TaMo3N4 (P-3m1, no. 164) / r2SCAN / volume 10.2 Å³/atom
GaAl2Sb3 (Cm, no. 8), (010) facet, 19.6 Å thin film / PBEsol / ionization energy 4.72 eV
In2CS (R3m, no. 160), (11-20) facet, 7.7 Å thin film / PET-OMat-S (machine-learned potential) / surface energy 0.71 J/m2
SnSSe (Cm, no. 8), As atom occupying a Se lattice site (site 3 of 3), x_As = 12.5% / PBE (remark: doubtful) / net spin moment of the cell 0.335 μB / largest spin moment on one atom 0.075 μB